{"compound": "theta-Al2O3", "system": "complex formed by an aluminum monovacancy and the hydrogen interstitial, lowest-energy structure taken separately for each charge", "method": "DFT-HSE06", "remark": "the supercell may bias an open shell's anisotropy; not checked against measurements", "ε(0/-1) − E_VBM at ΔV/V = -1.5% (hydrostatic) [eV]": 0.991, "ε(0/-1) − E_VBM at ΔV/V = +1.5% (hydrostatic) [eV]": 1.071, "(0/-1) charge transition level above the VBM at -2% biaxial strain in the (001) plane [eV]": 0.876, "(0/-1) charge transition level above the VBM at +2% biaxial strain in the (001) plane [eV]": 1.205, "(0/-1) charge transition level above the VBM at -1% strain under uniaxial stress along [100] [eV]": 0.993, "(0/-1) charge transition level above the VBM at +1% strain under uniaxial stress along [100] [eV]": 1.070}
{"compound": "reaction Ru(C2H5)Cp(CO)2* → RuCp(CO)2* + C2H5* on Ru(0001)", "method": "rev-vdW-DF2", "remark": "this method missed its lab check", "activation energy from the adsorbed reactant [eV]": 0.44, "transition-state energy referenced to the vapor-phase reactant [eV]": -2.37}
{"compound": "a-InGaZnO4 (low density, 5.53 g/cc)", "system": "O atom (bonded to 1 In, 2 Ga and 1 Zn at 1.89 to 2.27 Å), defect-free quenched configuration #5", "method": "LAK on r²SCAN geometries", "remark": "such values missed their lab check; a learned potential made the glass", "¹⁷O quadrupole coupling C_Q (eQV_zz/h) [MHz]": 2.75}
{"compound": "Ir(111) with a quarter monolayer of O adsorbed at fcc hollows in a (2×2) pattern", "system": "N atom (bonded to N and C) of intact adsorbed benzotriazole, θ = 0.98 nm⁻²", "method": "r²SCAN ΔSCF on r²SCAN+rVV10 geometries", "remark": "not checked against measurements", "core-level N 1s binding-energy shift (relative to N bonded to N and C in gaseous benzotriazole, after adding the adsorbate-free surface's work function) [eV]": -0.73, "initial-state part of the N 1s shift (relative to N bonded to N and C in gaseous benzotriazole, after adding the adsorbate-free surface's work function) [eV]": 1.86, "final-state (screening) part of the N 1s shift (relative to N bonded to N and C in gaseous benzotriazole, after adding the adsorbate-free surface's work function) [eV]": -2.59}
{"compound": "complex formed between MoO2Br2 and SiCl3 prior to the gas-phase abstraction yielding MoO2Br and SiBrCl3", "system": "calculated as a doublet", "method": "ωB97X-D3(BJ)", "molar entropy at 298 K and 1 bar referenced to the isolated reactants [J/(mol K)]": -169.2, "additional inter-reactant Mo–Si bond distance [Å]": 2.74, "Mayer bond order for the additional inter-reactant Mo-Si bond": 0.46, "sum of Hirshfeld charges on the atoms of the first reactant [e]": -0.12, "spin density summed over the first reactant's atoms": 0.57}
{"compound": "the aqueous cleavage of the Ge-H bond of GeH(SiH3)F-H (a cluster model of SiGe) by HF2⁻", "system": "3 further explicit waters, etchant at 1 mol/L, an alternative to the lowest path found, direct path with no adduct", "method": "PBE0-D3(BJ)/SMD//B3LYP-D4", "remark": "this method missed its lab check; ωB97M-V's barriers for Ge and SiGe are far above those from measured etch rates", "largest free energy barrier at 25 °C measured from the reactants or any preceding minimum [kJ mol⁻¹]": 122.3}
{"compound": "bixbyite In2O3", "space_group": "Ia-3", "system": "lithium atom occupying an indium lattice site, indium site of C2 point symmetry, charge q = -2, scattering from mobile carriers omitted", "method": "r²SCAN + T-matrix and Boltzmann transport", "remark": "this method missed its lab check on dopants that give free carriers; the defect's scattering is probably a little low; the change in the bonds probably reaches beyond the atoms calculated; rough, as an atom is too loosely held to be harmonic", "lattice thermal conductivity at 300 K for a defect concentration of 1 × 10¹⁷ cm⁻³ [W/mK]": 13.4, "lattice thermal conductivity κ_L (300 K, 1e18 defects/cm³) [W/mK]": 13.4, "phononic thermal conductivity at 300 K with 1 × 10¹⁹ defects per cubic centimetre [W/mK]": 13.1, "300 K lattice thermal conductivity at a defect density of 1E20 cm-3 [W/mK]": 10.9, "κ_ph (T = 300 K, n_def = 1 × 10²¹ cm⁻³) [W/mK]": 6.05}
{"compound": "amorphous HfO2 with 6.7 OH per nm²", "system": "reaction O-H* + Hf(NMe2)4 → O-Hf(NMe2)3* + HNMe2 (Hf(NMe2)4 = tetrakis(dimethylamido)hafnium) at a full inhibitor layer of (dimethylamino)trimethylsilane (bound by SiMe3(NMe2) + H* → SiC3H9* + C2H7N; 2.5 per nm²), 1.19 nm² cell", "method": "rev-vdW-DF2//r²SCAN+rVV10", "remark": "not checked against measurements; a surface atom is drawn up, over an unknown barrier; one patch of a glass that a learned potential made", "energy change of reaction from isolated reactants to adsorbed products [eV]": -0.24, "ΔE_r for non-interacting reactants going to non-interacting products [eV]": -0.01}